First-principles data

ClNTh (space group P4/nmm, no. 129) by r2SCAN => one-third of the trace of the high-frequency dielectric tensor 5.446, static refractive index n(0) averaged over directions 2.334, birefringence (ne − no) -0.188
S2Se4Zr3 (space group R3, no. 146), -2% uniaxial strain along [0001] by rVV10 => mean atomic volume 24.7 Å3/atom
Nb-Au compound NbAu2 (space group P6/mmm, no. 191) by HSE06 (remark: without LO-TO splitting) => highest-frequency Γ mode without LO–TO splitting 170 1/cm
Zr-Mo compound Zr3Mo (space group Cmmm, no. 65) by r2SCAN+D3(BJ)-ATM => calculated bandgap 0.00 eV
GeO4Ti (space group Cc, no. 9), +2% biaxial strain in the (100) plane by HSE12 => calculated bandgap 6.82 eV
Br2ClCs3 (space group P-3m1, no. 164) by HSE06 => mean atomic volume 47.6 Å3/atom
F4La2SrTe2 (space group I4/mmm, no. 139) by HISS (remark: without LO-TO splitting) => highest-frequency Γ mode without LO–TO splitting 366 1/cm
CGePbSn (space group P-4m2, no. 115) by r2SCAN => lowest zone-centre optic mode frequency (negative when imaginary) 36.16 1/cm
F3INV (space group P-1, no. 2) by rVV10 => calculated min. direct gap 1.121 eV
calcium tin oxide CaSn2O5 (space group Cmcm, no. 63) by r2SCAN (remark: without LO-TO splitting) => highest-frequency Γ mode without LO–TO splitting 736 1/cm
In2B3P5 (space group Imm2) by PET-OMAD-S (machine-learned potential) => formation energy -0.09 eV atom⁻¹
zinc-blende CdS (space group F-43m), +3% biaxial strain in the (111) plane by PET-MAD-S 1.6 (machine-learned potential) => strain energy per atom 13.35 meV atom⁻¹, mean biaxial stress (tension positive) 2.784 GPa